According to DFT (PBEsol), a (100)-oriented ordered Ge0.5Si0.5O2 surface in Pmn21 (5.6 Å film) has a CBM depth below vacuum of 5.15 eV.
According to WC, the (001) surface of CdSb in Pbca (4.3 Å film) has a CBM depth below vacuum of 3.26 eV.
According to PBE+D3(BJ), a free-standing 2D crystal of ordered In0.5Ga0.5Se in P63mc (1 layer) (remark: doubtful) has a CBM depth below vacuum of 4.45 eV.
At the DFT (PBEsol) level, a (010)-oriented ordered AlP0.25As0.5Sb0.25 surface in Cm (4.1 Å film) shows a CBM depth below vacuum of 3.80 eV.